Calculated properties

crystal, space group, case, method, remark, substitution energy [eV]
SrHfCu4Al2, P-6m2, "Co substituting for Cu (7-fold site), 1 in 16", SevenNet-l3i5 (machine-learned potential), -, -0.12
NbMo3S3Se5, "Cm, #8", "chlorine substituting for sulfur (Cl_S) (next to 2 Mo and 1 Nb), on 1 of 6 sublattice sites", LDA, doubtful: it includes the strain energy of another functional's geometry, -0.56